First-principles data

Q: What does PBE give for Sc3Si5 on Si, 1/3 In in plane 1, doped to 3 × 10²⁰ cm⁻³?
A: The electron barrier height is 0.249 eV, the ideal work of separation is 2.60 J/m^2, the Fermi-level penetration into the slab's own bands is 0.00 eV and the log10 of the p-type specific contact resistance is -8.80 Ω cm².